Within a mean-field microkinetic model on rev-vdW-DF2 (worse than guessing on published processes), the thermal MoSi$_2$ ALD cycle Mo(PF$_3$)$_6$/purge/SiH$_3$N(CH$_3$)$_2$/purge on Si-terminated hex-MoSi$_2$(10$\bar{1}$1) (doses: 10 Pa for 2 s then 100 Pa for 10 s, with 5 s purges) (remark: this model missed its lab check; saturation is unsure, as dense layers rebuild the surface; no growth of MoSi2, with solid SiC favoured; that may be false, as this functional puts deposition too far uphill) is found to have a net Mo growth per cycle (100 °C) of 0.00 atoms/nm² and a net Si growth per cycle (100 °C) of 0.00 atoms/nm².